Calculations on the reaction SiH3N(CH3)2* → N(CH3)2* + SiH3* on Si-terminated tetragonal MoSi2(112) precovered with 4.0 N(CH3)2 per nm² (supercell area of 1.24 nm²) with rev-vdW-DF2 (remark: this method missed its lab check on clean surfaces' barriers; the surface itself rearranges; DFT didn't follow the whole path; it binds differently on the clean surface) yield a change in apparent activation energy relative to the clean surface, both measured from the gas phase of 2.16 eV. With RPBE//rev-vdW-DF2, we obtain for the reaction Ir(EtCp)(cod)* → Ir(EtCp)* + cod* on Ir(111) precovered with 3.7 CO per nm² (1.61 nm² cell, cod: 1,5-cyclooctadiene) (remark: the barrier may be too high, as the path starts above the reactants' lowest state; a lower path, on which other bonds change too, may exist; DFT didn't follow the whole path; it binds differently on the clean surface; the clean surface's value is doubtful) a change in apparent activation energy relative to the clean surface, both measured from the gas phase of 0.71 eV. With RPBE//rev-vdW-DF2, we obtain for TiI₄* + Al* → TiI₃* + AlI* on Al₃Ti(110) (Al termination, precovered with 17.1 Al per nm²) (supercell area of 1.4 nm²) (remark: the surface itself rearranges; only an estimate, as no saddle converged; the top lies below the separated reactants or products) a change in apparent activation energy relative to the clean surface, both measured from the gas phase of 1.10 eV. Calculations on the reaction N2H4* → 2 NH2* on Rh(111) precovered with 2.5 Me-amd per nm² (1.57 nm² cell, Me-amd: N,N'-dimethylacetamidinate) with r²SCAN+rVV10//rev-vdW-DF2 (remark: the same calculation in rev-vdW-DF2 missed its lab check on clean surfaces' barriers; the slab's lower magnetic state isn't used; the clean surface's cell may differ in width) yield a change in apparent activation energy relative to the clean surface, both measured from the gas phase of 0.39 eV.